First-principles data

With r2SCAN+rVV10//rev-vdW-DF2, we obtain for the CH₂C(N)CH₂O adsorbate on Cu(111) (remark: the same calculation in rev-vdW-DF2 missed its lab check) a reaction energy of formation from gaseous CH₄, NH₃, H₂O and H₂ of 4.89 eV.
With rev-vdW-DF2 on r2SCAN+rVV10 geometries, we obtain for the reaction Si-O + H2O → Si-OH + H-O of one molecule with one Si-O bond in La₂Si₂O₇ in the amorphous state (at one 1.62 Å bond picked for a low product, with the attacked Si bonded to 4 O, and the leaving O to 1 Si and 2 La at angles of 100° and 145° to the bond) (remark: barely checked against measurements; a learned potential made the glass; other bonds change too; probably about 0.2 eV too low, to judge by coupled cluster on molecules; the search is unsure in glasses with a metal; includes the molecule's move from another atom, where it may react more easily; a higher saddle may lie on the way) a transition-state energy above the molecule's lowest state beside the bond of 1.12 eV.
Calculations on wurtzite AlN co-doped with Ca (16.7% of cation sites) and Zr (16.7% of cation sites) (stress-free, one quasi-random Al32Ca8Zr8N48 cell) with HSE06 hybrid DFT (remark: not checked against measurements) yield an a-axis lattice parameter of 3.307 Å and a c-axis lattice parameter of 5.146 Å.
With rev-vdW-DF2, we obtain for the SiF adsorbate on Rh(211) (remark: this method missed its lab check) a formation energy relative to HF(g), SiH₄(g) and H₂(g) of -3.89 eV.
With ωB97M-V without VV10//ωB97X-D3(BJ), we obtain for gaseous Ru(allyl)I(CO)3 (name: (allyl)tricarbonyliodoruthenium) a permanent electric dipole moment of 4.45 D.
Calculations on Si_2O≡Si dangling bond near the Si(001)/HfO₂ interface (0.6 Å into the Si from interface 2, the lower (001) face of Si against HfO2, total charge 0, reaction: Si-H + H′2 → Si-H′ + HH′) with RPBE (remark: one path at one site in one model; the products have a lower arrangement; the same calculation in HSE06 missed its lab check) yield an EFS relative to isolated neutral passivated site + H₂(g) of 1.23 eV.
Calculations on the gas-phase dissociative electron attachment e⁻ + Mo(NtBu)(NH2)2 → Mo(NH2)2 + NtBu⁻ with r2SCAN-D4//ωB97X-D3(BJ) (remark: not checked against measurements; a ground state's spin is unsure) yield a 0 K thermochemical threshold energy of 4.01 eV.
With r2SCAN molecular dynamics, we obtain for a recoiling C atom in SiC (F-43m) (bonded to 4 Si, 184-atom cell at 0 K, kicked about 3° off [-1-1-1], 3° from pointing at a bonded neighbour, on a line that passes 0.1 Å from the Si atom 1.9 Å ahead) (remark: not checked against measurements) a TDE for any surviving defect of 44.8 eV and a displacement threshold Td for generating any Frenkel pair of 44.8 eV.
Calculations on (cyclopentadienyl)trimethoxohafnium adsorbed on a full inhibitor layer of acetic acid (bound by AcOH + NH2* → C2H3O2* + NH3; 4.3 per nm²), less one molecule per cell, on a-Si₃N₄ slab terminated by NH₂ (4.3 nm⁻²) and NH (4.3 nm⁻²) (1.16 nm² cell) with transition-state theory on r2SCAN+rVV10 (remark: not checked against measurements; one patch of a glass that a learned potential made; the slab has a lower form; with estimated vibrations) yield an Arrhenius activation energy for molecular desorption (250 °C) of 0.90 eV, a lg(A/s⁻¹) for desorption of the undissociated molecule, T = 250 °C of 18.3, a log10 of the molecular desorption rate constant in s⁻¹ at 150 °C of 7.6, a log10 of the molecular desorption rate constant in s⁻¹ at 250 °C of 9.7 and a log10 of the molecular desorption rate constant in s⁻¹ at 350 °C of 11.1.
With rev-vdW-DF2, we obtain for an ordered monolayer of the alcohol C18H38O (R-OH → RO* + ½ H2, R = octadecyl) on adsorbate-free Ru(0001) surface (3.97 molecules per nm², 1 per cell) (remark: this kind of calculation missed its lab check; such changes were mostly too negative) a work function shift ΔΦ on coating of -1.95 eV.
With optB88-vdW//rev-vdW-DF2, we obtain for surface decomposition of SiH₂Br* to SiH₂* + Br* on the Si termination of NbSi₂(101̄2) (remark: the same calculation in rev-vdW-DF2 missed its lab check; no saddle, as the path falls straight to the products) a barrier along the proposed path, relative to the adsorbed reactant of 0.10 eV.
With HISS + transition-state theory with a kT/h prefactor, we obtain for a regular O atom near the interface of amorphous HfO2 on amorphous InGa3Zn2O8 (1.0 Å into the amorphous HfO2 from interface 1, total charge +1, reaction: O-H → H on another O, sought towards the channel's middle) (remark: one path at one site in one model; not checked against measurements) a log10 of the backward rate constant in s⁻¹, including ZPE correction, at 125 °C of 9.3 and a log10 of the backward rate constant in s⁻¹, including ZPE correction, at 400 °C of 11.0.
With DFT (PBEsol), we obtain for substitutional C_O in the a-SiO₂-based stack between Mo(110) electrodes, O excess 1.8 nm⁻² (1.4 Å from the electrode's outer plane at interface 1, at a site bonded to 2 Mo + 1 Si, 8.9×10¹³ per cm²) (remark: one site in one model; includes a wider rearrangement of the stack; only its sign was checked against measurements) a ΔΦe, positive for increasing effective work function of 0.09 eV.
With LAK + Boltzmann transport with a constant mean free path, we obtain for YPtSn (Pnma, #62) (r2SCAN structure, axes b < a < c) (remark: not checked against measurements) a transverse ordinary magnetoresistance Δρ/ρ0 (three-axis mean, B × mean free path = 100 T·nm) of 2.4 %, a transverse ordinary magnetoresistance Δρ/ρ0 (three-axis mean, B × mean free path = 1000 T·nm) of 52 %, a longitudinal orbital MR ratio [ρ(B) − ρ(0)]/ρ(0) at Bℓ = 100 T nm, three-axis mean of 1.5 % and a longitudinal orbital MR ratio [ρ(B) − ρ(0)]/ρ(0) at Bℓ = 1000 T nm, three-axis mean of 27 %.
Calculations on the reaction Co(tmeda)* → Co* + tmeda* on Si-terminated CoSi2(111) precovered with 2.7 Co per nm² (1.12 nm² cell, tmeda: tetramethylethylenediamine) with rev-vdW-DF2 (remark: the barrier may be far too high, as the path may not begin at the reactant's lowest pose) yield a TS Co···N distance (bond cleavage) of 2.91 Å, a ν‡ (magnitude of the imaginary frequency, fixed slab) of 77 1/cm, a net charge on the adsorbate at the saddle point (Bader partitioning) of -0.29 e and a ZPE correction to the forward barrier of -0.07 eV.
With HSE06 hybrid DFT, we obtain for interstitial O near the interface of amorphous HfO2 on amorphous InGaZnO4 (1.4 Å into the amorphous InGaZnO4 from interface 1, bonded to 1 O at charge +2, bonded to 1 Ga + 3 Zn at charge -2) (remark: one site in one model; a metastable level; the glass itself may hold the carrier; includes a wider rearrangement of the stack; the defect moves or rebonds away from this site; this method missed its lab check) a defect level (-1/-2) above EV of a-HfO₂ of 1.60 eV and a separation between the amorphous HfO₂ conduction-band edge and the -1/-2 trap level, EC − Et of 3.95 eV.
Calculations on a TiO₂/HfO₂ superlattice (rutile phase, (110) stacking) (3 and 1 cation planes in turn, stress-free, space group Pm, the ideal rutile cell's axes a ≤ b, single domain at 0 K and fixed strain) with r2SCAN+rVV10 with PBEsol's Born charges and ε∞ (remark: this method missed its lab check; the rutile cell can't hold a distortion that may lower it; the cell is polar, so this may be a frozen ferroelectric's response; undoped rutile TiO2 comes out much too soft) yield a smallest eigenvalue of the static dielectric tensor of 27.9, an intermediate principal static dielectric constant of 82.7 and a static relative permittivity εr (maximum principal value) of 244.
Calculations on a pair of neutral Be and As atoms in vacuum (lowest electronic state found, classical scattering by the repulsive part of the potential, by centre-of-mass energy) with scalar-relativistic r2SCAN (remark: not checked against measurements) yield a diffusion cross-section Q⁽¹⁾ at E = 100 eV of 1.97 Å², a diffusion cross-section Q⁽¹⁾ at E = 300 eV of 1.03 Å², a diffusion cross-section Q⁽¹⁾ at E = 1000 eV of 0.440 Å² and a diffusion cross-section Q⁽¹⁾ at E = 3000 eV of 0.169 Å².
Calculations on the reaction Cl* + H* → HCl(g) (recombinative desorption) with one atom from each of two neighbouring top atoms that aren't dimerised (GeH-Cl and GeH-H) on otherwise H-covered Si(001)-2×1, with its top three layers of Ge (2.36 nm² cell) with HSE06-D3(BJ)//r2SCAN+rVV10 (remark: not checked against measurements) yield an energy change of reaction, final state = separated products of 0.52 eV, a surface reaction energy excluding product desorption of 0.33 eV and an energy of desorption of the gaseous product of 0.19 eV.
Calculations on an isolated pair of neutral Ga and Lu atoms (lowest electronic state found) with scalar-relativistic r2SCAN yield a HOMO energy at 2.4 Å of -4.32 eV.
Calculations on the reaction O-H* + MoO2Cl2 → O-MoO2Cl* + HCl at a full inhibitor layer of (dimethylamino)trimethylsilane (bound by SiMe3(NMe2) + H* → SiC3H9* + C2H7N; 2.5 per nm²), less one molecule per cell, on α-cristobalite SiO₂(101) surface with a single-silanol density of 4.9 nm⁻² (1.63 nm² cell) with r2SCAN+rVV10 yield a Bader atomic charge of the O atom taking part in the reaction, at the transition state of -1.38 e, a Bader atomic charge of the H atom taking part in the reaction, at the transition state of 0.49 e, a Bader atomic charge of the Mo atom taking part in the reaction, at the transition state of 2.57 e and a Bader atomic charge of the Cl atom taking part in the reaction, at the transition state of -0.48 e.
Calculations on a Si atom (bonded to N and 3 C; one of 2 alike) of intact adsorbed SiMe3(NHSiMe3) on bare RuAl(110) (coverage 1.00 per nm²) with r2SCAN ΔSCF on r2SCAN+rVV10 geometries (remark: not checked against measurements; at best metastable, as a reacted form is lower) yield an initial-state part of the Si 2p3/2 shift (relative to Si bonded to N and 3 C in gaseous SiMe3(NHSiMe3), after adding the adsorbate-free surface's work function) of 1.09 eV.
With r2SCAN+rVV10, we obtain for polar orthorhombic (Pca21) ZrO2 with Y on 6.25% of the cation sites, Ce on 3.12% of the cation sites and compensating vacancies on 1.56% of the O sites (stress-free, one quasi-random Zr29Y2CeO63 cell, uniform polarization reversal with oxygen crossing the cation planes, through Pbcm) an average anion displacement relative to the cations of 0.734 Å and an effective charge of an anion over its travel of -2.03 e.
With DFT-LDA, we obtain for Zn₀.₆₇Mg₀.₃₃O:Ti with compensating cation vacancies, layered hexagonal with the layers fixed flat, cation-site fractions 2.08% Ti and 2.08% vacant (stress-free, one quasi-random Zn30Mg16TiO48 cell) (remark: not checked against measurements) an a-axis lattice parameter of 3.407 Å and a c-axis lattice parameter of 4.294 Å.